| formula | space group | method | result |
|---|---|---|---|
| KZnPS4 | P21/m | r²SCAN+rVV10 shifted to the HSE06 gap | onset of direct absorption at 1 per μm 3.84 eV; computed onset above band gap 0.67 eV; onset of direct absorption at 10 per μm 4.51 eV; direct absorption at 589 nm 0.00 per μm; efficiency of an ideal solar cell 0.5 μm thick by direct absorption 0.6 % |
| NaCoHP2O7 | P1 | r²SCAN+U | Neel temperature 9.4 K; mean field temperature 13 K; Curie Weiss temperature -6.9 K; magnon bandwidth 2.8 meV; fastest magnon speed 1.1 km/s; slowest magnon speed 0.52 km/s |
| Y3MgZn4 | R-3m | r2SCAN | mean Bader basin volume (Y) 17.2 Å³; mean Bader basin volume (Mg) 7.6 Å³; mean Bader basin volume (Zn) 27.9 Å³ |
| Zr2Ni3Ga | P63/mmc | r2SCAN | nearest neighbours (Ni–Ni) 2.46 Å; nearest neighbours (Ni–Ga) 2.47 Å; nearest neighbours (Zr–Ni) 2.80 Å |
| KCoCrSe3 | P2_1/m | r2SCAN | distance to the next valence band of its spin 0.03 eV |
| La2GaAl5 | Amm2 | r2SCAN | energy of formation -0.51 eV per atom |
| CrCmOTe2 | C2/m | r2SCAN | energy of formation -1.68 eV per atom |
| Ba3Pd2Au3 | Cmcm | r2SCAN | states at the Fermi level per eV per atom of its element (Ba 5d) 0.35; states at the Fermi level per eV per atom of its element (Pd 4d) 0.11; states at the Fermi level per eV per atom of its element (Au 5d) 0.051 |
| Pt2ZrGa | Fm-3m | r2SCAN | unscreened plasma energy of free electrons 5.89 eV; lowest plasmon 14.43 eV; plasmonic quality −ε1/ε2 at 633 nm 0.09; sunlight absorbed by an opaque piece 39 %; daylight through a 10 nm film 41 %; mean interband ε2 from 800 to 2500 nm 36 |
| Sc6Pd5Cu | Immm | r2SCAN | permittivity at 633 nm (ε1) -5.1; permittivity at 633 nm (ε2) 5.7 |
| C8H24Ge4MnN2S10 | I-4 | HSE06 | computed least direct gap 3.46 eV |
| BaSr5Ag6 | Cmmm | r2SCAN | permittivity at 633 nm (ε1) 1.4; permittivity at 633 nm (ε2) 7.8 |